Calculated properties

[GGA-PBE] Nb₃CN₂(11-20) surface (No. 187), 7.5 Å slab: vacuum work function = 4.04 eV
[SevenNet-0 (machine-learned potential)] A15 Nb3Pt (Pm-3n), neutral Nb-on-Pt antisite, 32-atom cell, Nb-rich: formation energy E_f = -0.39 eV
[r2SCAN+D3(BJ)] BiSbSeTe₂ (No. 160), two-dimensional structure, 1 ML (remark: doubtful): CBM depth below vacuum = 4.10 eV
[GGA-PBEsol] K₄I₃Cl (No. 221): transverse acoustic velocity v_T in polycrystalline form = 1.508 km/s, Debye temperature (elastic) = 145.6 K
[rev-vdW-DF2] WMo3Se2Te6 (Pmm2), neutral Se vacancy, 24-atom cell: calculated HOMO-LUMO energy gap ΔE_HL = 0.000 eV
[r2SCAN+SOC] LaSr₃Si₈ (No. 155), germanium replacing silicon (Ge(Si)) (site 1 of 2), 1 out of 16 (remark: doubtful: it includes the strain energy of another functional's geometry): substitution energy = -0.09 eV
[optB88-vdW] Al₂ScInO₆ (No. 8): hole effective mass (harmonic mean over directions) = 2.176 mₑ
[r²SCAN] NiAl (nickel monoaluminide) (No. 59), (0 0 1) facet, 5.1 Å slab (remark: doubtful: it includes the strain energy of another functional's geometry): surface formation energy = 1.31 J/m²
[vdW-DF-cx] 2H-tantalum disulfide, two-dimensional structure, 1 ML: cleavage energy E_cl = 0.47 J/m²
[GGA-PBE] AlBa₂As(0 1 0) surface (No. 38), 12.7 Å slab: surface formation energy = 0.61 J/m²
[GGA-PBEsol] marcasite-type copper diselenide(0 1 0) surface, 12.2 Å slab: mean NN distance = 2.412 Å, slab thickness between the outermost nuclei = 10.78 Å, minimum nearest-neighbour distance = 2.371 Å
[rVV10] AuPTeI (No. 26): density of states N(E) averaged over approximately E_F ± 0.4 eV = 0.436 states/eV per atom
[RPBE] TiGeSi (F222), (110) surface, 4.3 Å film (remark: doubtful: it includes the strain energy of another functional's geometry): surface formation energy = 1.48 J/m²
[GGA-PBE] ZnMgGe₂O₆ (No. 146), gold replacing zinc (Au(Zn)), 1 out of 4: cell parameter a = 5.051 Å, lattice parameter c = 14.20 Å, mean dopant–neighbour distance over the 3 closest atoms = 2.185 Å, volume change per atom = 2.327 %
[PET-MAD-S 1.6 (machine-learned potential)] SnGe₄STe₄ (No. 160): heat of formation = -0.11 eV atom⁻¹
[MACE-MPA-0+D3(BJ) (machine-learned potential)] ZrNBr (Pmmn), sheet, 1 layer: cleavage energy E_cl = 0.21 J/m²
[revPBE] Ti (titanium), slab cut parallel to the (0001) plane, approximately 14 Å thick: vacuum work function = 4.38 eV
[GGA-PBE] CrB-type calcium monosilicide (remark: doubtful): avg. Fermi velocity v_F = 3.486 10⁵ m/s
[TPSS] NbTaN (No. 157), neutral tantalum vacancy (V(Ta)), 27-atom supercell, referenced to the pure elements (remark: doubtful: it includes the strain energy of another functional's geometry): formation energy E_f = 3.19 eV
[MACE-MPA-0 (machine-learned potential)] NbTa₂N₅ (No. 36): volume per atom = 13.0 Å^3/atom
[optB88-vdW] Al₅GaN₆, slab cut parallel to the (10-10) plane, ~9 Å thick ({11-20} of the parent hexagonal lattice): ionization potential = 6.04 eV
[LDA] AlGa₂P₃(11-20) surface (No. 156), 5.8 Å slab: ionization potential = 5.68 eV
[r²SCAN] monoclinic zirconium dioxide(0 0 1) surface, 10.4 Å slab: CBM depth below vacuum = 3.33 eV [observed: ZrO2 (phase not stated): electron affinity = 2.5 eV]
[r²SCAN] Ti₄Hf₂C₃N₃ (No. 1), phosphorus replacing carbon (P(C)) (site 3 of 3), 1 out of 6: cell parameter a = 3.161 Å, cell parameter along the b axis = 5.473 Å, lattice parameter c = 8.271 Å, mean dopant–neighbour distance over the 6 closest atoms = 2.332 Å, volume change per atom = 4.125 %
[GGA-PBEsol] Pb₅S₄Se (No. 12): calculated HOMO-LUMO energy gap ΔE_HL = 0.178 eV
[r²SCAN] delafossite CuLaO₂(11-20) surface, 9.6 Å slab: mean NN distance = 1.931 Å, slab thickness between the outermost nuclei = 7.420 Å, minimum nearest-neighbour distance = 1.787 Å
[GGA-PBE] In₄Au(1 1 0) surface (No. 68), 8.6 Å slab: surface formation energy = 0.45 J/m²
[MACE-MPA-0+D3(BJ) (machine-learned potential)] Al₃ScO₆ (No. 146): isotropic shear modulus μ (Hill approximation) = 116.8 GPa, Hill Young's modulus E_H = 295.9 GPa, C11 = 406.2 GPa, C12 = 165.6 GPa, C13 = 114.0 GPa, C33 = 330.1 GPa
[GGA-PBEsol] Ba2AlTaO6 (P4/mmm): cell parameter a = 4.001 Å, lattice parameter c = 8.014 Å
[rev-vdW-DF2] MoTaS₂Se₂ (No. 156), tellurium replacing selenium (Te(Se)) (next to 3 Mo), 1 out of 8 (remark: doubtful): density of states N(E) averaged over approximately E_F ± 0.4 eV = 0.364 states/eV per atom
[GGA-PBE] CdMgS2 (P3m1), neutral Cd vacancy, 36-atom cell: mean radial shift ⟨Δr⟩ of the defect's first neighbours (negative if inward) = -0.028 Å, largest host-atom relaxation distance = 0.102 Å
[SevenNet-l3i5 (machine-learned potential)] AgSbTeSe (No. 119): volume per atom = 26.4 Å^3/atom